Simulation summary

Cobalt incorporated on the copper sublattice (Co_{Cu}) (12-fold site) in Ag5Cu3 (space group C2/m) (substituted fraction x = 1/9) was studied in BEEF-vdW, where its spin polarisation near the Fermi level equals -23.33 %, its net spin moment of the cell equals 1.66 μB and its largest spin moment on one atom equals 1.622 μB.

Within HSE, the C2N2Ti3V(010) surface (space group C2/m) (d_slab = 6.0 Å) (remark: doubtful: the average over energy may be far from the value at the Fermi level itself, and can even change the other way) is found to have a density of states within about 0.2 eV of the Fermi level of 0.359 states/eV per atom.

Within r2SCAN+D3(BJ)-ATM, the AuInSc(10-10) surface (space group P6_3/mmc) (d_slab = 4.1 Å) (remark: doubtful: it includes the strain energy of another functional's geometry) is found to have a surface energy of 1.5 J/m².

Within PET-OMat-S (machine-learned potential), a neutral palladium-on-silicon antisite (Pd_{Si}) (site 3 of 4) in Hf2NiPdSi4 (space group Pm) (32-atom cell, μi = μi(pure element)) is found to have a formation energy of 0.4 eV.